Computed values

orthorhombic GaRhNb₂(110) surface (Pmmm), 6.9 Å film; DFT (PBE) (remark: doubtful: it includes the strain energy of another functional's geometry); surface energy: 1.68 J/m²
hexagonal MoNbB₄(112̄0) surface (P6/mmm), 4.6 Å film; DFT (PBE) (remark: doubtful: it includes the strain energy of another functional's geometry); surface energy: 2.36 J/m²